Calculated properties

1. chalcopyrite ZnSnSb$_2$: r2SCAN meta-GGA formation energy -0.11 eV per atom
2. NaEuO$_2$ (R$\bar{3}$m): r2SCAN+rVV10 density 6.02 g/cm³, energy above competing phases -96 meV/atom, cohesive energy 4.93 eV/atom